Computed values

[rVV10] VWS2Te2 (P3m1): net magnetization = 0.13 μB per atom
[DFT-HSE06] Hf-Pd compound HfPd (Cmcm, No. 63): atomic volume = 18.5 Å3/atom
[AFQMC] zinc-blende GaAs (F-43m): bulk modulus = 86 GPa [observed: bulk modulus = 75.5 GPa (zincblende, 300 K)]
[rVV10] TiMoSSe3 (P3m1, No. 156) (remark: without LO-TO splitting): top zone-centre optical mode = 359 cm⁻¹